Computed values

According to LAK on r2SCAN geometries, an H atom (neighbours Zn at 1.60 Å (which has 3 O), Zn at 1.73 Å (3 O), Zn at 2.19 Å (3 O); nearest O at 2.42 and 2.63 Å) at an O vacancy holding one H (charge -1; as H on metal; the missing O was bonded to 4 Zn; nearest metals Zn at 1.7 Å, Zn at 1.7 Å, Zn at 1.9 Å, Zn at 2.3 Å and Zn at 3.2 Å) in a-In-Zn-O (cation ratio In:Zn = 1:2) (remark: such values missed their lab check, which had only other elements; a learned potential made the glass; it may ionize in a larger cell; metals trap two of the electrons, and in HSE06 such forms are almost never as stable as charge +1) has a quadrupole coupling C_Q of ²H of 0.058 MHz and a field-gradient asymmetry η of 0.76.
According to r2SCAN meta-GGA, an H atom (neighbours Zn at 1.60 Å (which has 3 O), Zn at 1.67 Å (3 O); nearest O at 2.65 and 2.68 Å) at interstitial H (charge -1; as H on metal; nearest metals Zn at 1.6 Å, Zn at 1.7 Å, Ga at 2.8 Å, Ga at 3.3 Å and Zn at 3.4 Å) in a-Ga-Zn-O (cation ratio Ga:Zn = 1:1) (remark: such values missed their lab check, which had only other elements; a learned potential made the glass; usually not the lowest form at this charge; includes a lasting rearrangement of the glass) has a quadrupole coupling C_Q of ²H of 0.060 MHz and a field-gradient asymmetry η of 0.61.
At the r2SCAN meta-GGA level, an H atom (neighbours Zn at 1.54 Å (which has 3 O); nearest O at 2.96 and 2.96 Å) at an O vacancy with one H 2.2 Å away (charge -1; as H on metal; the missing O was bonded to 1 In and 3 Zn; the metals nearest to the vacant site are Zn at 1.5 Å, In at 1.9 Å, Zn at 2.4 Å, Zn at 2.5 Å and Zn at 3.7 Å) in a-InGaZnO (In:Ga:Zn = 2:1:2) (remark: such values missed their lab check, which had only other elements; a learned potential made the glass; metals trap two of the electrons, and in HSE06 such forms are almost never as stable as charge +1) shows a quadrupole coupling C_Q of ²H of 0.070 MHz and a field-gradient asymmetry η of 0.01.
At the r2SCAN meta-GGA level, an H atom (neighbours Zn at 1.66 Å (which has 4 O), In at 1.98 Å (5 O); nearest O at 2.42 and 2.48 Å) at an O vacancy holding one H (charge -1; as H on metal; the missing O was bonded to 1 In, 1 Ga and 1 Zn; nearest metals Ga at 1.5 Å, In at 1.8 Å, Zn at 2.1 Å, In at 3.6 Å and In at 3.6 Å) in amorphous In-Ga-Zn oxide (In:Ga:Zn = 2:1:1) (remark: such values missed their lab check, which had only other elements; a learned potential made the glass; it may ionize in a larger cell; metals trap two of the electrons, and in HSE06 such forms are almost never as stable as charge +1) shows a quadrupole coupling C_Q of ²H of 0.044 MHz and a field-gradient asymmetry η of 0.49.
At the LAK on r2SCAN geometries level, an H atom (of a hydroxyl; nearest O at 0.982 and 1.95 Å; its O has Zn at 2.03 Å (which has 5 O), Zn at 2.19 Å (4 O), In at 2.28 Å (6 O)) at an O vacancy holding two H (charge +2; as one H on metal and a hydroxyl; the missing O was bonded to 2 Ga and 1 Zn; nearest metals Ga at 1.8 Å, Ga at 1.9 Å, Zn at 2.6 Å, Zn at 3.2 Å and Ga at 3.4 Å) in a-InGaZnO (In:Ga:Zn = 1:3:6) (remark: such values missed their lab check, which had only other elements; a learned potential made the glass) shows a quadrupole coupling C_Q of ²H of 0.244 MHz and a field-gradient asymmetry η of 0.03.
At the r2SCAN meta-GGA level, an H atom (neighbours Zn at 1.76 Å (which has 4 O), In at 2.01 Å (4 O); nearest O at 2.63 and 2.80 Å) at interstitial H (charge -1; as H on metal; nearest metals Zn at 1.8 Å, In at 2.0 Å, In at 3.3 Å, In at 3.3 Å and In at 3.4 Å) in a-In-Zn-O (cation ratio In:Zn = 5:1) (remark: such values missed their lab check, which had only other elements; a learned potential made the glass; usually not the lowest form at this charge) shows a quadrupole coupling C_Q of ²H of 0.047 MHz and a field-gradient asymmetry η of 0.30.
According to HSE06 on r2SCAN geometries, an H atom (of a hydroxyl; nearest O at 0.971 and 2.02 Å; its O has Ga at 1.88 Å (which has 5 O), Ga at 1.88 Å (4 O)) at interstitial H (charge +1; as a hydroxyl; nearest metals Ga at 2.4 Å, Ga at 2.5 Å, Ga at 2.7 Å, Ga at 2.7 Å and In at 3.5 Å) in a-In-Ga-O (cation ratio In:Ga = 1:5) (remark: such values missed their lab check, which had only other elements; a learned potential made the glass; includes a lasting rearrangement of the glass) has a quadrupole coupling C_Q of ²H of 0.276 MHz and a field-gradient asymmetry η of 0.07.
According to LAK on r2SCAN geometries, an H atom (of a hydroxyl; nearest O at 0.972 and 2.14 Å; its O has In at 2.12 Å (which has 6 O), In at 2.12 Å (5 O), In at 2.64 Å (6 O); H at 1.87 Å) at two interstitial H from a split H2 (charge 0; as one H on metal and a hydroxyl; the metals nearest to either H are In at 1.8 Å, Ga at 2.3 Å, In at 2.7 Å, In at 2.7 Å and In at 2.8 Å) in a-In-Ga-O (cation ratio In:Ga = 1:1) (remark: such values missed their lab check, which had only other elements; a learned potential made the glass) has a quadrupole coupling C_Q of ²H of 0.274 MHz and a field-gradient asymmetry η of 0.07.
At the r2SCAN meta-GGA level, an H atom (of a hydroxyl; nearest O at 0.981 and 1.65 Å; its O has Ga at 1.85 Å (which has 4 O), Zn at 2.13 Å (5 O)) at interstitial H (charge -1; as a hydroxyl; nearest metals Ga at 2.3 Å, Ga at 2.5 Å, Ga at 2.6 Å, Zn at 2.7 Å and Ga at 2.9 Å) in a-Ga-Zn-O (cation ratio Ga:Zn = 5:1) (remark: such values missed their lab check, which had only other elements; a learned potential made the glass; metals trap two of the electrons) shows a quadrupole coupling C_Q of ²H of 0.237 MHz and a field-gradient asymmetry η of 0.09.
According to LAK on r2SCAN geometries, an H atom (of a hydroxyl; nearest O at 0.983 and 1.66 Å; its O has Ga at 1.88 Å (which has 4 O), Zn at 2.00 Å (3 O)) at two interstitial H from a split H2 (charge 0; as one H on metal and a hydroxyl; the metals nearest to either H are Zn at 1.7 Å, Zn at 1.7 Å, Zn at 2.3 Å, Ga at 2.4 Å and Ga at 2.6 Å) in amorphous InGaZnO4 of low density (5.53 g/cm³) (remark: such values missed their lab check, which had only other elements; a learned potential made the glass) has a quadrupole coupling C_Q of ²H of 0.231 MHz and a field-gradient asymmetry η of 0.02.
At the HSE06 on r2SCAN geometries level, an H atom (neighbours Ga at 1.89 Å (which has 4 O), Ga at 1.97 Å (4 O), In at 1.99 Å (5 O); nearest O at 2.42 and 2.46 Å) at interstitial H (charge -1; as H on metal; nearest metals Ga at 1.9 Å, Ga at 2.0 Å, In at 2.0 Å, Zn at 2.6 Å and In at 3.3 Å) in a-InGaZnO (In:Ga:Zn = 2:3:1) (remark: such values missed their lab check, which had only other elements; a learned potential made the glass; usually not the lowest form at this charge) shows a quadrupole coupling C_Q of ²H of -0.038 MHz and a field-gradient asymmetry η of 0.68.
According to LAK on r2SCAN geometries, an H atom (of a hydroxyl; nearest O at 0.966 and 2.52 Å; its O has In at 2.14 Å (which has 5 O), In at 2.17 Å (6 O)) at interstitial H (charge +1; as a hydroxyl; nearest metals In at 2.8 Å, Zn at 2.8 Å, In at 2.9 Å, Ga at 3.4 Å and In at 3.7 Å) in a-InGaZnO (In:Ga:Zn = 10:1:1) (remark: such values missed their lab check, which had only other elements; a learned potential made the glass; includes a lasting rearrangement of the glass) has a quadrupole coupling C_Q of ²H of 0.301 MHz and a field-gradient asymmetry η of 0.07.